Computed values

Compound & Case & Functional & Remark & out-of-plane IR intensity per cell [km/mol] \\
\hline
α-cristobalite SiO$_{2}$(101) with a single-silanol density of 4.9 nm⁻² & band of the Hf-N stretch of N bonded to two C, Hf and Zn (mixed with the skeletal bend at N bonded to two C, Hf and Zn; skeletal bend at Zn bonded to N and three O; one mode per cell) at the reacting site after the step Zn-O-H* + Hf(NMe2)4 → Zn-O-Hf(NMe2)3* + HNMe2 (earlier: ZnMe2 binds at O-H and loses Me as CH4, then H2O replaces the grafted group's Me with OH, releasing CH4), lateral cell size 1.6 nm² & r²SCAN+rVV10 & not checked against measurements; the product may have lower forms & 0.0 \\